CdHg4STe4(100) (Imm2), 9.0 Å thick by HSE12s -> computed electronic band gap 1.5 eV
AuCu4 (Immm), (010) surface, 3.5 Å film by HSE06 -> computed electronic band gap 0.0 eV
TaCuGe(001) (Pnma), 11.1 Å thick by HSE12s+SOC -> computed electronic band gap 0.0 eV
Nb2VC2(001) (C2/m), 22.1 Å thick by HSE06 -> computed electronic band gap 0.0 eV
Nb2W2Mo(110) (Fmm2), 7.8 Å thick by PBEsol -> computed electronic band gap 0.0 eV
ScCoGe, (10-10)-oriented film, thickness t ≈ 11 Å (ordered-cell indices), Hf substitution at the outermost Sc sites by LDA -> computed electronic band gap 0.0 eV
WMoAl2 (P4mm) by r²SCAN -> computed electronic band gap 0.0 eV
Y2Cu2Ga(100) (Immm), 6.2 Å thick by r²SCAN -> computed electronic band gap 0.0 eV
rutile MoO2 (P42/mnm), (110) surface, 10.4 Å film by HISS -> computed electronic band gap 0.0 eV
TaPtIn (F-43m) by r²SCAN -> computed electronic band gap 1.2 eV
Zn5SeTe4 (I-4) by GW (G0W0@HSE06) -> computed electronic band gap 2.7 eV
LaAu3As2(100) (P-1), 8.4 Å thick by HSE06 -> computed electronic band gap 0.0 eV
Hf12Te3S (P1) by HSE06 -> computed electronic band gap 0.0 eV
Cs2KRbAs6 (Fmm2) by HSE12 -> computed electronic band gap 1.0 eV
Y3ScPt4Ag4 (Cm) by HSE06 -> computed electronic band gap 0.0 eV
Pd3CuZn(110) (Cmcm), 7.9 Å thick by HSE12s -> computed electronic band gap 0.0 eV
SrGeTeO6(11-20) (P312), 10.2 Å thick by HSE06 -> computed electronic band gap 3.7 eV
Ca3AuIn3Ge2 (P-62m), (10-10) surface, 6.3 Å film by HSE06 -> computed electronic band gap 0.0 eV
K2NaNbSe4 (I-42m), (100) surface, 8.0 Å film by LDA (remark: doubtful: the cells may differ in a second way, such as a distortion that only some of them made, so their differences needn't come from the stated change) -> computed electronic band gap 1.7 eV
LaYRuCu (F-43m), (110) surface, 9.8 Å film by HSE06 -> computed electronic band gap 0.0 eV
TiRh2Al(100) (I4/mmm), 8.2 Å thick by HSE06 -> computed electronic band gap 0.0 eV
InSb3SeSTe4 (Pm) by HSE06+D3 -> computed electronic band gap 0.6 eV
LuCu2Si2(100) (I4/mmm), 3.9 Å thick by HSE06 -> computed electronic band gap 0.0 eV; vs lab value: bulk LuCu2Si2 (I4/mmm): band gap = 0 eV (a metal, no gap)
Au2Al, (001) film, about 11 Å thick by LDA -> computed electronic band gap 0.0 eV